Simulation summary

θ-Al2O3 in C2/m, vacancy of O next to interstitial H, charge -1, at a 3-fold site of O, Cs symmetry
functional: RPBE at r2SCAN's lattice
average H–Al bond length over 2 bonds to the defect H: 1.598 Å